BiSbTe₃ [P2/m], Pb_Bi center, atomically ordered alloy | DD-RSH-CAM | d_min(Pb–Te), q = -1: 3.14 Å | off-centre displacement of the Pb atom at charge -1: 0.04 Å